DFT results

With PBEsol, we obtain for Zn at the Mo(110)/TiN(111) coincidence interface with N-terminated TiN (one solute atom per 0.98 nm², matched at 14:13 surface cells, rotated by 0.8°, TiN strained by 0.2% and -2.7%) (remark: not checked against measurements; an idealized interface, with no sites tried inside the TiN) an E_seg at the most favorable segregation site, relative to a substitutional site in bulk Mo (negative if bound) of -0.24 eV.

Calculations on P-segregated Mo(110)/Ti(0001) coincidence interface (one solute atom per 1.05 nm², matched at 15:14 surface cells, rotated by 0.4°, Ti strained by 1.4% and -0.6%) with PBEsol (remark: not checked against measurements; an idealized interface, with no sites tried inside the Ti; the partner has distorted) yield an E_seg at the most favorable segregation site, relative to a substitutional site in bulk Mo (negative if bound) of -2.69 eV.